{"compound": "GaP", "space_group": "F-43m", "system": "in shear on (111) along [-1-12], other stresses relaxed", "method": "r2SCAN", "interatomic distance of the most elongated Ga-P neighbor pair at 33.2% applied shear strain [Å]": 2.576, "interatomic distance of the most elongated Ga-P neighbor pair at 35% applied shear strain [Å]": 2.609}